Computed values

Q: What does DFT-PBEsol give for a (11-20)-oriented surface of Ru<sub>2</sub>NiCu<sub>5</sub> (P3m1) (5.1 Å thick film)?
A: The WF is 4.54 eV.

Q: What does MS-B86bl give for a freestanding sheet of ZrSnTe<sub>4</sub> (Cmc2<sub>1</sub>) (1 monolayer)?
A: The conduction band minimum below the vacuum level is 3.87 eV.

Q: What does DFT-PBEsol give for Ag3AuIn8 (P422)?
A: The bulk modulus B<sub>0</sub> is 69 GPa.

Task: estimate the DFT-r2SCAN result for Al<sub>2</sub>Ge<sub>2</sub>O<sub>7</sub> (P2<sub>1</sub>/m).
Answer: lattice parameter along the a axis 4.870 Å, unit-cell parameter b 6.849 Å and cell parameter along the c axis 7.594 Å

Q: What does PET-OMAD-S (machine-learned potential) give for a (010)-oriented surface of ZrTiTe<sub>3</sub> (P2<sub>1</sub>/m) (7.6 Å thick film)?
A: The γ<sub>surf</sub> is 0.78 J/m².

Task: estimate the DFT (LDA) result for a (100)-oriented surface of SrBe<sub>2</sub>N<sub>2</sub> (I4/mcm) (11.2 Å thick film).
Answer: ionization energy 5.06 eV

Q: What does DFT-PBEsol give for an Au<sub>Ga</sub> center in MAX-phase V<sub>2</sub>GaC (1 out of 8)?
A: The substitution energy is 0.49 eV.

Q: What does r²SCAN+D3(BJ) give for a freestanding sheet of SnSSe (P2/m) (2 monolayers)?
A: The ionization energy is 6.44 eV.

Task: estimate the DFT-PBEsol result for a (11-20)-oriented surface of HgZn<sub>3</sub>S<sub>3</sub>Se (R3m) (9.8 Å thick film).
Answer: conduction band minimum below the vacuum level 4.27 eV

Task: estimate the DFT-r2SCAN result for the (100) surface of Cs3ReO4 (I-42m) (6.7 Å film).
Answer: nearest-neighbor distance averaged over all atoms 2.227 Å, slab thickness d between the centres of the outermost atoms 5.059 Å and minimum atomic pair distance r<sub>min</sub> 1.800 Å

Task: estimate the DFT-r2SCAN result for a S<sub>N</sub> center (next to 1 Hf and 5 Zr) in HfZr<sub>3</sub>N<sub>2</sub> (Amm2) (1 out of 8).
Answer: near-Fermi-level density of states (DOS, window half-width ≈ 0.4 eV) 0.423 states/eV per atom

Task: estimate the EV93 result for MnIn<sub>2</sub>SnO<sub>6</sub> (R3).
Answer: near-Fermi-level density of states (DOS, window half-width ≈ 0.4 eV) 0.200 states/eV per atom, spin polarisation near the Fermi level 96.46 % and largest local magnetic moment (spin contribution) 4.466 Bohr magnetons